First-principles data

DFT (r2SCAN) predicts that Ta3MoC4 (space group Pm-3m) (remark: doubtful) has a mixing energy relative to TaC and MoC in the Fm-3m structure of -5.563 meV/atom.

LAK predicts that MoTaC2 (space group No. 123) (remark: doubtful) has a mixing energy relative to TaC and MoC in the Fm-3m structure of -4.107 meV/atom.